Task: estimate the r²SCAN+rVV10//rev-vdW-DF2 result for Al(N(CH3)2)Cl adsorbed on Al/Co-terminated CoAl(110) (remark: the same calculation in rev-vdW-DF2 missed its lab check; the slab's lower magnetic state isn't used).
Answer: formation energy (against Al(s), CH4(g), NH3(g), HCl(g) and H2(g)) -1.46 eV

Task: estimate the DD-PBE0 result for nitrogen incorporated in place of oxygen in an amorphous oxide of In, Ga and Zn in the atomic ratio 2:2:1 (at an O site originally bonded to In at 2.04 Å, In at 2.06 Å, In at 2.07 Å, Fermi level at the conduction band minimum, against ½N2 and ½O2) (remark: a learned potential made the glass; not checked against measurements, and a related check on crystals missed; one site in one model).
Answer: formation energy (charge +1) 6.32 eV and formation energy (charge -1) 3.37 eV

Q: What does optB88-vdW//rev-vdW-DF2 give for H adatom on Ru(0001) precovered with 9.8 O atoms per nm² (1.02 nm² cell) (remark: the same calculation in rev-vdW-DF2 missed its lab check on clean surfaces)?
A: The formation energy (against H2(g)) is -0.13 eV and the change in adsorption energy from the clean surface (positive if weaker) is 0.42 eV.

Task: estimate the r²SCAN+rVV10//rev-vdW-DF2 result for atomic O adsorbed on Ir(111) precovered with 3.9 C per nm² (1.03 nm² cell) (remark: the same calculation in rev-vdW-DF2 missed its lab check on clean surfaces; the search may have missed a lower arrangement of the layer).
Answer: formation energy (against H2O(g) and H2(g)) 0.89 eV and change in adsorption energy from the clean surface (positive if weaker) 0.47 eV

Q: What does r²SCAN+rVV10//rev-vdW-DF2 give for NH2 adsorbed on Al/Ni-terminated NiAl(110) (remark: the same calculation in rev-vdW-DF2 missed its lab check)?
A: The formation energy (against NH3(g) and H2(g)) is -0.46 eV.

Q: What does RPBE//rev-vdW-DF2 give for Ru(Me-amd)2 adsorbed on Al-terminated RuAl(100) (Me-amd: N,N'-dimethylacetamidinate) (remark: the same calculation in rev-vdW-DF2 missed its lab check)?
A: The formation energy (against Ru(s), CH4(g), NH3(g) and H2(g)) is 10.43 eV.

Q: What does r²SCAN give for Cl interstitial in amorphous In-Ga-Zn-O (In:Ga:Zn = 3:2:1) (at a site where it rests at charge -1 as a chloride ion, with Cl bonded to Ga at 2.41 Å, Zn at 2.63 Å, In at 2.68 Å, Fermi level at the conduction band minimum, against ½Cl2) (remark: a learned potential made the glass; not checked against measurements; one site in one model)?
A: The formation energy (charge -1) is -0.81 eV.

Q: What does DD-PBE0 give for one extra H2O molecule (intact or dissociated into two OH groups) in a-InGaZnO<sub>4</sub> (cooling rate 3 K/ps) (at a site beside a void where it rests at charge 0 as two hydroxyls, with O bonded to Zn at 1.94 Å, Zn at 2.10 Å, In at 2.24 Å, and O bonded to Zn at 2.13 Å, In at 2.23 Å, In at 2.26 Å, Fermi level at the conduction band minimum, against water vapour) (remark: a learned potential made the glass; not checked against measurements, and a related check on crystals missed; without dispersion; one site in one model)?
A: The formation energy (charge 0) is -0.78 eV.

Q: What does optB88-vdW//rev-vdW-DF2 give for CHCCH adsorbed on the N-terminated (10-11) surface of ε-TaN (remark: the same calculation in rev-vdW-DF2 missed its lab check)?
A: The formation energy (against CH4(g) and H2(g)) is 2.62 eV.

Task: estimate the RPBE//rev-vdW-DF2 result for Ni(cyclo[CCHCHCHCH])(NO) adsorbed on Ni-terminated δ-Ni2Si(100) (axes b < a < c) (remark: the same calculation in rev-vdW-DF2 missed its lab check).
Answer: formation energy (against Ni(s), CH4(g), NH3(g), H2O(g) and H2(g)) 9.29 eV

Task: estimate the DD-PBE0 result for interstitial oxygen in amorphous indium gallium oxide (In:Ga = 1:1) (at a site where it rests at charge 0 as a peroxide ion, with O bonded to Ga at 1.93 Å, Ga at 1.94 Å, and O bonded to Ga at 1.98 Å, In at 2.15 Å, Fermi level at the conduction band minimum, against ½O2) (remark: a learned potential made the glass; not checked against measurements, and a related check on crystals missed; one site in one model).
Answer: formation energy (charge 0) 1.24 eV

Q: What does r²SCAN give for an interstitial N<sub>2</sub> molecule in amorphous In-Ga-Zn oxide (In:Ga:Zn = 2:3:1) (at a site beside a void where it rests at charge 0 as an N2 molecule, with N bonded to no metal, and N bonded to no metal, Fermi level at the conduction band minimum, against N2 gas) (remark: a learned potential made the glass; not checked against measurements; without dispersion; one site in one model)?
A: The formation energy (charge 0) is -0.02 eV.

Task: estimate the r²SCAN+rVV10//rev-vdW-DF2 result for NHN adsorbed on Mo/N-terminated β-Mo2N(001) (remark: the same calculation in rev-vdW-DF2 missed its lab check).
Answer: formation energy (against NH3(g) and H2(g)) 0.21 eV

Task: estimate the r²SCAN+rVV10//rev-vdW-DF2 result for SiHCl adsorbed on Si-terminated NbSi2(10-12) (remark: the same calculation in rev-vdW-DF2 missed its lab check).
Answer: formation energy (against SiH4(g), HCl(g) and H2(g)) -1.72 eV

Q: What does r²SCAN give for interstitial oxygen in amorphous gallium zinc oxide (Ga:Zn = 2:1) (at a site where it rests at charge 0 as a peroxide ion, with O bonded to Zn at 1.94 Å, Ga at 2.20 Å, and O bonded to Ga at 1.90 Å, Zn at 2.00 Å, Fermi level at the conduction band minimum, against ½O2) (remark: a learned potential made the glass; not checked against measurements, and a related check on crystals missed; a single hole may be bound too weakly; one site in one model)?
A: The formation energy (charge -1) is 0.07 eV.

Task: estimate the HSE result for an interstitial N<sub>2</sub> molecule in amorphous In-Ga-Zn oxide (In:Ga:Zn = 2:1:2) (at a site beside a void where it rests at charge 0 as an N2 molecule, with N bonded to no metal, and N bonded to no metal, Fermi level at the conduction band minimum, against N2 gas) (remark: a learned potential made the glass; not checked against measurements; without dispersion; one site in one model).
Answer: formation energy (charge 0) 1.22 eV

Task: estimate the DD-PBE0 result for chlorine incorporated in place of oxygen in an amorphous oxide of In, Ga and Zn in the atomic ratio 1:1:2 (at an O site originally bonded to Ga at 1.88 Å, Zn at 2.02 Å, Zn at 2.07 Å, Zn at 2.08 Å, Fermi level at the conduction band minimum, against ½Cl2 and ½O2) (remark: a learned potential made the glass; not checked against measurements; one site in one model; may include the glass's own relaxation).
Answer: formation energy (charge +1) 2.31 eV and formation energy (charge -1) 3.86 eV

Q: What does RPBE//rev-vdW-DF2 give for SiHOH adsorbed on W(110) (remark: the same calculation in rev-vdW-DF2 missed its lab check)?
A: The formation energy (against H2O(g), SiH4(g) and H2(g)) is -2.22 eV.

Q: What does HSE06+D3(BJ) give for an O vacancy near the interface of an amorphous HfO<sub>2</sub> layer on a WSe<sub>2</sub> monolayer (4.2 Å into the amorphous HfO2 from interface 2, at a site bonded to 3 Hf, Fermi level at the VBM of monolayer WSe2, against O2 molecules) (remark: one site in one model; a nearby site is lower; a lower state of another sort isn't counted; a lower structure may be missing; not checked against measurements)?
A: The formation energy (charge +2) is 2.98 eV.

Task: estimate the RPBE//rev-vdW-DF2 result for H* on Mo(321) with 5.4 pre-adsorbed SiCl* per nm² (1.11 nm² cell) (remark: the same calculation in rev-vdW-DF2 missed its lab check on clean surfaces; an adsorbed state may be short-lived; the layer is metastable).
Answer: formation energy (against H2(g)) -0.46 eV and change in adsorption energy from the clean surface (positive if weaker) 0.23 eV

Q: What does HISS give for fluorine incorporated in place of oxygen in an amorphous oxide of In, Ga and Zn in the atomic ratio 2:1:3 (at an O site originally bonded to Zn at 1.98 Å, Zn at 2.08 Å, In at 2.17 Å, In at 2.22 Å, Fermi level at the conduction band minimum, against ½F2 and ½O2) (remark: a learned potential made the glass; not checked against measurements; one site in one model)?
A: The formation energy (charge +1) is -0.77 eV.

Task: estimate the rev-vdW-DF2 result for SiCl3 adsorbed on Rh(211) (remark: this method missed its lab check; some starts fell apart, so it may be short-lived).
Answer: formation energy (against HCl(g), SiH4(g) and H2(g)) -4.56 eV

Task: estimate the r²SCAN+rVV10//rev-vdW-DF2 result for atomic O adsorbate/CoSi(100) (mixed Co/Si termination) (remark: the same calculation in rev-vdW-DF2 missed its lab check; the slab's lower magnetic state isn't used).
Answer: formation energy (against H2O(g) and H2(g)) -0.46 eV

Task: estimate the rev-vdW-DF2 result for RuI adsorbed at the Ru/Si-terminated (110) face of CsCl-type RuSi (remark: this method missed its lab check).
Answer: formation energy (against Ru(s), HI(g) and H2(g)) -0.09 eV

Task: estimate the HISS result for nitrogen incorporated in place of oxygen in an amorphous oxide of In, Ga and Zn in the atomic ratio 1:1:4 (at an O site originally bonded to Zn at 1.94 Å, Zn at 1.99 Å, Zn at 2.01 Å, Zn at 2.02 Å, Fermi level at the conduction band minimum, against ½N2 and ½O2) (remark: a learned potential made the glass; not checked against measurements, and a related check on crystals missed; one site in one model; may include the glass's own relaxation; includes a lasting rearrangement of the glass).
Answer: formation energy (charge +1) 5.66 eV

Task: estimate the HSE result for V_O in a-In-Ga-Zn-O (In:Ga:Zn = 1:4:1) (mean over sites, Fermi level at the conduction band minimum, against ½O2) (remark: a learned potential made the glass; not checked against measurements).
Answer: formation energy (charge +2) 4.08 eV

Q: What does RPBE//rev-vdW-DF2 give for AlH(CH3)2Cl adsorbed on Al-terminated θ-CuAl2(001) (remark: the same calculation in rev-vdW-DF2 missed its lab check; an adsorbate has partly split)?
A: The formation energy (against Al(s), CH4(g), HCl(g) and H2(g)) is -0.49 eV.

Q: What does optB88-vdW//rev-vdW-DF2 give for cyclo[CH(SiI)CHCHCHCH]/Mo<sub>3</sub>Si(110) adsorption system (Si-terminated surface) (remark: the same calculation in rev-vdW-DF2 missed its lab check)?
A: The formation energy (against HI(g), SiH4(g), CH4(g) and H2(g)) is 3.60 eV.

Task: estimate the optB88-vdW//rev-vdW-DF2 result for ZrCl2 adsorbed on Si-terminated ZrSi2(021) (axes c < a < b) (remark: the same calculation in rev-vdW-DF2 missed its lab check).
Answer: formation energy (against Zr(s), HCl(g) and H2(g)) -4.57 eV

Task: estimate the rev-vdW-DF2 result for iPr-amd adsorbed on Cu(111) (iPr-amd: N,N'-diisopropylacetamidinate) (remark: this method missed its lab check).
Answer: formation energy (against CH4(g), NH3(g) and H2(g)) 6.01 eV

Q: What does RPBE//rev-vdW-DF2 give for PH<sub>2</sub> adspecies on the Si termination of CoSi<sub>2</sub>(111) (remark: the same calculation in rev-vdW-DF2 missed its lab check)?
A: The formation energy (against PH3(g) and H2(g)) is -0.59 eV.

Task: estimate the HSE06 (relaxed in HSE06) result for nitrogen incorporated in place of oxygen in the amorphous In<sub>2</sub>O<sub>3</sub> network (at an O site originally bonded to In at 2.17 Å, In at 2.18 Å, In at 2.29 Å, In at 2.37 Å, Fermi level at the conduction band minimum, against ½N2 and ½O2) (remark: a learned potential made the glass; not checked against measurements, and a related check on crystals missed; one site in one model).
Answer: formation energy (charge +1) 4.47 eV, formation energy (charge 0) 4.69 eV and formation energy (charge -1) 4.72 eV